At the r²SCAN-D4//ωB97X-D3(BJ) level, the gas-phase dissociative electron attachment e⁻ + IrCp(CO)(PMe3) → IrCp(PMe3)⁻ + CO (remark: not checked against measurements) shows a 0 K thermochemical limit for the reaction of 2.64 eV.
According to HSE06 on r²SCAN+rVV10 geometries, wz-GaN with a cation-site In concentration of 8.33% (no applied stress, one quasirandom Ga44In4N48 supercell, lowest-energy route found for polarity inversion of 48 f.u., path unconstrained) (remark: not checked against measurements) has an activation barrier for ferroelectric switching of 109.8 meV per formula unit.
At the LAK on r²SCAN geometries level, an O atom (bonded to 1 In, 1 Ga and 2 Zn; 2.82 Å from the defect) at an O vacancy (charge 0; the missing O was bonded to 1 In, 1 Ga and 1 Zn; nearest metals Zn at 1.5 Å, Ga at 1.7 Å, In at 2.7 Å, Zn at 3.2 Å and Zn at 3.4 Å) in a-InGaZnO (In:Ga:Zn = 5:1:6) (remark: such values missed their lab check; a learned potential made the glass; it may ionize in a larger cell) shows a ¹⁷O quadrupole coupling C_Q (eQV_zz/h) of 2.40 MHz.
According to rev-vdW-DF2//r²SCAN+rVV10, AlMe2Cl-adsorbed Si(111) slab with one Cl atom on each top Si atom (intact molecule, surface coverage 0.87 nm^-2) (remark: not checked against measurements; counts from the monomer, though the vapour can be largely dimers) has an energy of adsorption, negative when adsorption is favorable of -0.35 eV.
According to harmonic transition-state theory on RPBE//rev-vdW-DF2, the reaction Al(C2H5)3* + ScI3* → Al(C2H5)3I* + ScI2* on the Al/Sc-terminated Al3Sc(111) surface has a log10 of the forward rate constant in s⁻¹ at 200 °C, per site at unit coverages of 0.6, a log10 of the forward rate constant in s⁻¹ at 300 °C, per site at unit coverages of 2.7, a log10 of the forward rate constant in s⁻¹ at 400 °C, per site at unit coverages of 4.3 and a log10 of the site-normalized backward rate constant in s⁻¹ at unit coverages, 300 °C of 9.0.
According to LAK on r²SCAN geometries, an O atom (bonded to 1 In and 2 Zn at 1.87 to 1.99 Å) in underdense amorphous InGaZnO4 of density 4.75 g/cm³ (defect-free, melt-quenched sample 2) (remark: such values missed their lab check; a learned potential made the glass; the sign means little, as η is near 1) has a ¹⁷O quadrupole coupling C_Q (eQV_zz/h) of 5.13 MHz.
At the RPBE//rev-vdW-DF2 level, CHCHCHC* → CHCHC* + CH* on Pt(111) shows a reaction barrier measured from the adsorbed reactant of 1.41 eV.
At the DFT (PBEsol) level, Ca-substituted m-phase HfO2 (P21/c) with a Ca cation fraction of 6.25% and a compensating O-vacancy fraction of 3.12% (0% biaxial strain relative to the polar phase's (001) plane, lowest-energy orientation for this phase, one Hf30Ca2O62 SQS cell) (remark: not checked against measurements) shows a mean static dielectric constant at fixed strain of 17.7, an ε⊥ at constant strain (long axis ∥ film normal, twofold axis in the film plane) of 15.4, a mean high-frequency relative permittivity of 4.84, a lowest principal clamped static permittivity ε^S of 15.0, a second-largest principal static permittivity at constant strain of 18.9 and a maximum principal static dielectric constant, strain-clamped of 19.3.